Simulation summary

r2SCAN run on Sn2CuAg5 [Pm] finished: minimum first-shell distance around Cu = 2.797 Å, distance from copper to the furthest atom in its first coordination sphere = 3.093 Å
r2SCAN run on Cu3PS4 [Pm] finished: minimum first-shell distance around Cu = 2.222 Å, distance from copper to the furthest atom in its first coordination sphere = 2.346 Å
PBEsol run on CuCo7 [C2/m] finished: minimum first-shell distance around Cu = 2.467 Å, distance from copper to the furthest atom in its first coordination sphere = 2.492 Å
PBE run on Cu2Ag5In3 [Pm] finished: minimum first-shell distance around Cu = 2.671 Å, distance from copper to the furthest atom in its first coordination sphere = 3.135 Å